{"formula": "V_N near the interface of coherently strained Al₀.₂₅Ga₀.₇₅N on GaN(0001)", "case": "6.2 Å into the GaN from interface 2, the N face, (000-1), of GaN against Al0.25Ga0.75N, total charge +1, reaction: the N vacancy + H2 → 2 H on its cations", "xc": "HISS + transition-state theory with a kT/h prefactor", "remark": "one path at one site in one model; not checked against measurements", "zero-point-corrected log10 of the reverse reaction rate in s⁻¹ at 125 °C": -14.0, "zero-point-corrected log10 of the reverse reaction rate in s⁻¹ at 400 °C": -2.8}
{"formula": "O vacancy near the interface of SiO₂ on the polar faces of Al₀.₂₅Ga₀.₇₅N", "case": "1.4 Å into the amorphous SiO2 from interface 1, the metal face, (0001), of Al0.25Ga0.75N against SiO2, total charge +1, reaction: H in the O vacancy → the vacancy + H on a nearby anion", "xc": "HSE06 + transition-state theory with a kT/h prefactor", "remark": "one path at one site in one model; the products have a lower arrangement; not checked against measurements", "zero-point-corrected log10 of the reverse reaction rate in s⁻¹ at 125 °C": -8.0, "zero-point-corrected log10 of the reverse reaction rate in s⁻¹ at 400 °C": 0.8}